| Crystal | System | Method | Remark | Segregation energy at the most stable site, relative to an interstitial site in bulk Cu (negative = favorable segregation) [eV] |
|---|---|---|---|---|
| C-doped Σ9 (114)[1-10] symmetric tilt grain boundary of fcc Cu | A = 1.08 nm² per solute | r2SCAN | this method missed its lab check | -0.54 |